{"formula": "bulk crystalline MgCl2", "sg": "R-3m", "case": "etch reaction MgCl2(s) + CF3COOH(g) → MgCl(CF3COO)(g) + HCl(g)", "xc": "ωB97M-V//r2SCAN+rVV10", "remark": "only r2SCAN+rVV10 has a lab check's verdict", "energy of the overall reaction per atom removed [eV]": 2.49}
{"formula": "α-AlF3(01-12), five-coordinated site", "case": "reaction Al* + 3 F* + 3 Hhfac(g) → Al vacancy + Al(hfac)3(g) + 3 HF(g) at a top Al atom (originally bonded to 5 F), 1.92 nm² cell", "xc": "RPBE//r2SCAN+rVV10", "remark": "r2SCAN+rVV10 missed its lab check on which materials etch", "energy of the overall reaction per atom removed [eV]": 2.78}